Within HSE, the H(i)–N(i) center in m-hafnium oxide (charge +1, spin 1/2, about C1 symmetry, nucleus: O with 4 Hf at 2.15 to 2.27 Å, 2.58 Å from the atom with the most spin) (remark: this charge is never the stable one) is found to have a ¹⁷O A_iso of -16.4 MHz, a ¹⁷O anisotropic HFCC A_aniso (A∥ = A_iso + 2A_aniso) of -6.46 MHz, a ¹⁷O quadrupolar coupling constant CQ of -0.73 MHz, an EFG asymmetry parameter η of 0.21, an integrated spin magnetization in the atom's Voronoi volume of 0.037 electrons and a s contribution to the site's PAW-sphere spin magnetisation of 0.002 electrons.
The P(Si)–H(i) center in low quartz (silica) (charge +1, spin 1/2, about C1 symmetry, nucleus: O with 1 P at 1.51 Å and 1 Si at 1.65 Å, 1.51 Å from the atom with the most spin) was studied in DD-PBE0 on HSE06 geometries (remark: this charge is never the stable one), where its ¹⁷O A_iso equals -61.6 MHz, its ¹⁷O anisotropic HFCC A_aniso (A∥ = A_iso + 2A_aniso) equals -18.5 MHz, its ¹⁷O quadrupolar coupling constant CQ equals -7.60 MHz and its integrated spin magnetization in the atom's Voronoi volume equals 0.098 electrons.
Within r²SCAN on HSE06 geometries, Cu on Ti's site in anatase TiO2 [I41/amd] (charge +2, spin 5/2, about Cs symmetry, nucleus: O with 1 Cu at 2.01 Å and 2 Ti at 2.08 to 2.16 Å, 2.01 Å from the atom with the most spin, mean of 2 alike) (remark: a lower, rearranged state exists; in a test radical the isotropic part was over 25% off the all-electron value) is found to have a ¹⁷O A_iso of -28.3 MHz and a ¹⁷O anisotropic HFCC A_aniso (A∥ = A_iso + 2A_aniso) of -21.4 MHz.
Within r²SCAN on HSE06 geometries, the Si(Al)–V(Al) center in corundum (alumina) (charge -1, spin 1/2, about C1 symmetry, nucleus: O with 3 Al at 1.77 to 1.84 Å, 2.7 Å from the atom with the most spin) (remark: in a test radical the isotropic part was over 25% off the all-electron value) is found to have a ¹⁷O A_iso of -6.02 MHz and a ¹⁷O anisotropic HFCC A_aniso (A∥ = A_iso + 2A_aniso) of -6.48 MHz.
Mg(Hf) in HZO [Pc] (polar orthorhombic phase, Hf and Zr in alternate (001) planes, charge -1, spin 1/2, about C1 symmetry, nucleus: O with 2 Zr at 2.05 to 2.14 Å and 1 Hf at 2.14 Å, 2.79 Å from the atom with the most spin) was studied in r²SCAN on HSE06 geometries (remark: in a test radical the isotropic part was over 25% off the all-electron value), where its ¹⁷O A_iso equals -5.94 MHz and its ¹⁷O anisotropic HFCC A_aniso (A∥ = A_iso + 2A_aniso) equals -4.50 MHz.
Within DD-PBE0 on HSE06 geometries, the V(Zn)–H(i) center in zinc oxide (charge +1, spin 1, about Cs symmetry, nucleus: O with 3 Zn at 1.93 Å and 1 H at 2.20 Å, 3.34 Å from the atom with the most spin) is found to have a ¹⁷O A_iso of -6.11 MHz, a ¹⁷O anisotropic HFCC A_aniso (A∥ = A_iso + 2A_aniso) of -4.49 MHz, a ¹⁷O quadrupolar coupling constant CQ of 1.26 MHz and an integrated spin magnetization in the atom's Voronoi volume of 0.066 electrons.
The N(i)–O(i) center in 4H-silicon carbide (4H polytype, charge 0, spin 1/2, about Cs symmetry, nucleus: O with 1 C at 1.36 Å and 3 Si at 1.81 to 2.10 Å, part of the defect, 2.11 Å from the atom with the most spin) was studied in HSE (remark: this charge is never the stable one), where its ¹⁷O A_iso equals -6.40 MHz, its ¹⁷O anisotropic HFCC A_aniso (A∥ = A_iso + 2A_aniso) equals -14.4 MHz, its ¹⁷O quadrupolar coupling constant CQ equals -7.78 MHz, its EFG asymmetry parameter η equals 0.01, its integrated spin magnetization in the atom's Voronoi volume equals 0.074 electrons and its s contribution to the site's PAW-sphere spin magnetisation equals 0.001 electrons.
The V(Ga)–H(i) center in monoclinic gallium oxide (charge -1, spin 1/2, on the Ga site with 4 O at a mean 1.84 Å, about Cs symmetry, nucleus: O with 4 Ga at 1.87 to 2.09 Å, 2.74 Å from the atom with the most spin, mean of 2 alike) was studied in PBEsol on HSE06 geometries, where its ¹⁷O A_iso equals -2.08 MHz, its ¹⁷O anisotropic HFCC A_aniso (A∥ = A_iso + 2A_aniso) equals -7.09 MHz, its ¹⁷O quadrupolar coupling constant CQ equals -2.19 MHz and its integrated spin magnetization in the atom's Voronoi volume equals 0.041 electrons.
Within PBEsol on HSE06 geometries, Fe(Ga) in IGZO [P2/m] (Ga and Zn ordered in rows, charge 0, spin 5/2, about Cs symmetry, nucleus: O with 1 Ga at 1.87 Å, 2 Zn at 1.98 Å and 1 Fe at 2.17 Å, 2.17 Å from the atom with the most spin) is found to have a ¹⁷O A_iso of -7.34 MHz, a ¹⁷O anisotropic HFCC A_aniso (A∥ = A_iso + 2A_aniso) of -2.84 MHz and an integrated spin magnetization in the atom's Voronoi volume of 0.077 electrons.
La(Zr) in monoclinic zirconia [P2_1/c] (charge +2, spin 3/2, about C1 symmetry, nucleus: O with 3 Zr at 2.14 to 2.20 Å, 1 La at 2.38 Å and 1 O at 2.39 Å, 2.39 Å from the atom with the most spin) was studied in r²SCAN on HSE06 geometries (remark: a lower, rearranged state exists; in a test radical the isotropic part was over 25% off the all-electron value), where its ¹⁷O A_iso equals -3.46 MHz and its ¹⁷O anisotropic HFCC A_aniso (A∥ = A_iso + 2A_aniso) equals -4.24 MHz.